GeCSi₁₀ (Cm, monoclinic) by DFT-r2SCAN (remark: doubtful: it includes the strain energy of another functional's geometry) -> excess enthalpy over a mechanical mixture of C2/m GeSi₅ and C2/m CSi₅ -2.146 meV/atom